LDA run on ordered TiSi₀.₅Ge₀.₅(010) surface (P2₁/m, no. 11), 9.1 Å film (remark: doubtful: it includes the strain energy of another functional's geometry) finished: surface formation energy = 2.05 J/m²
PET-OMat-S (machine-learned potential) run on Co₂Mo₂Ni(110) surface (I4/mmm, no. 139), 3.7 Å film finished: surface formation energy = 2.43 J/m²
PBE run on TiSi (Cmmm), (010) surface, 10.5 Å film finished: surface formation energy = 1.16 J/m²
r²SCAN run on MnO₃Se(100) surface (Pnma, no. 62), 9.0 Å film (remark: not the ground state) finished: surface formation energy = 0.57 J/m²